DFT results

Crystal & Space group & Case & Method & Remark & ¹¹B Fermi contact term A$_{iso}$ [MHz] & A$_{dip}$(¹¹B) (A∥ = A$_{iso}$ + 2A_dip) [MHz] & C$_Q$(¹¹B) [MHz] & net spin within the atom's Voronoi cell [electrons] \\
\hline
BN & F-43m & C on N's site next to Mg on B's site, charge +1, spin 1/2, about C1 symmetry, nucleus: B with 4 N at 1.52 to 1.58 Å, 1.52 Å from the atom with the most spin & DD-PBE0 on HSE06 geometries & probably depends on the cell's size & -15.2 & 1.25 & 0.37 & -0.006 \\